DFT results

interstitial H in the HfSiO4/Si(001) interface region, 6.8 Å into the amorphous HfSiO4 from interface 1, the upper (001) face of Si against HfSiO4, bonded to 1 O at charge +1, bonded to 1 Hf at charge -1
functional: HSE06
remark: one site in one model; shallow levels aren't counted
stable charge with the Fermi level at the VBM of Si: 1 e
stable charge with the Fermi level at the CBM of Si: -1 e

La on the Si site near the interface of Si4O5N2 on Si(001), z = 1.5 Å into a-Si4O5N2 (z = 0 at interface 2), bonding neighbors: 1 N, 3 O
functional: HISS
remark: one site in one model; shallow levels aren't counted
stable charge with the Fermi level at the VBM of Si: 0.00 e
stable charge with the Fermi level at the CBM of Si: -1 e